Calculated properties

Q: What does r2SCAN give for the fcc Cu(111)/B/fcc Cu(111) junction with 12 B atoms per nm² (bottom-to-top order, close-packed directions parallel, both leads aligned) (remark: an idealized interface; a lower structure may exist)?
A: The mean Bader partial charge of B in the interlayer is -0.22 e and the shortest B-Cu contact is 2.05 angstrom.